ωB97M-V//ωB97X-D3(BJ) run on gas-phase dissociation Si(OH)2(OMe)2 → Si(OH)(OMe)2 + OH (remark: not checked against measurements) finished: BDE(0 K) = 5.93 eV
scalar-relativistic r2SCAN run on isolated neutral Cs–Bi diatomic system, for the lowest state found, signed by the polarity of the bismuth end finished: electric dipole moment at an internuclear distance of 2.6 Å = -7.38 D, electric dipole moment at an internuclear distance of 2.8 Å = -7.95 D, electric dipole moment at an internuclear distance of 3 Å = -8.89 D